{"formula": "amorphous SiO2 with 4.1 OH per nm²", "case": "adsorbed product of the step O-H* + O-SbCl2* → (O)2SbCl* + HCl (earlier: SbCl3 binds at O-H and loses Cl as HCl), coverage 0.69 per nm²", "xc": "r2SCAN on r2SCAN+rVV10 geometries", "remark": "one small patch, and a learned potential made the glass; the surface is metastable, as it has a lower form; the product may have lower forms", "change in the vacuum energy level from the adsorbate-free to the adsorbate-covered surface [eV]": 0.05}
{"formula": "hydroxylated α-Al2O3(1-102) surface with 4.1 terminal and 4.1 bridging OH groups per nm²", "case": "reacted HCl (split into Cl (on Al) and H (on O)), surface concentration Γ = 0.82 nm⁻²", "xc": "r2SCAN on r2SCAN+rVV10 geometries", "remark": "other products may be lower", "change in the vacuum energy level from the adsorbate-free to the adsorbate-covered surface [eV]": 0.13}
{"formula": "Si(100)-(2×1):H,OH with one of each on every dimer and all OH along the same edge of the row", "case": "intact adsorbed TaF5, surface concentration Γ = 0.85 nm⁻²", "xc": "r2SCAN on r2SCAN+rVV10 geometries", "remark": "the surface is metastable, as it has a lower form", "change in the vacuum energy level from the adsorbate-free to the adsorbate-covered surface [eV]": 0.74}
{"formula": "hydroxylated anatase TiO2(001) slab with 4.7 terminally bound OH per nm² of surface", "case": "reacted Ti(NMe2)4 (turned into C8H25N4Ti (with H from the slab, on O)), surface concentration Γ = 0.78 nm⁻²", "xc": "r2SCAN on r2SCAN+rVV10 geometries", "remark": "the real surface's full reconstruction is left out; other products may be lower", "change in the vacuum energy level from the adsorbate-free to the adsorbate-covered surface [eV]": -1.45}